[PBE] orthorhombic Ba2Ge2O5S [Pmm2]: energy of formation = -1.74 eV per atom